Simulation summary

According to hybrid DFT (HSE06), RbScO2 [P63/mmc] has a calculated band gap of 5.09 eV.

At the DFT (r2SCAN) level, Na2Zn(CO3)2 [R-3] shows a density of 3.37 g/cm³, an energy above competing phases of 2 meV/atom and a cohesive energy of 5.00 eV/atom.